First-principles data

Q: What does HSE06-D3(BJ)//r²SCAN+rVV10 give for the reaction ZrCl4* → Zr vacancy + ZrCl4(g) at a top Zr atom (originally bonded to 6 F) on amorphous ZrF4 (1.39 nm² cell) (remark: not checked against measurements; a state may be metastable; one site of one small amorphous model)?
A: The desorption energy of the etch product is 1.44 eV.

Q: What does CCSD(T)//ωB97X-D3(BJ) give for the gas-phase ion-pair formation e⁻ + CH2NMe2 → MeN=CH2⁺ + CH3⁻ + e⁻ (parent molecule: dimethylaminomethyl radical) (remark: not checked against measurements)?
A: The thermochemical threshold energy at 0 K is 9.82 eV.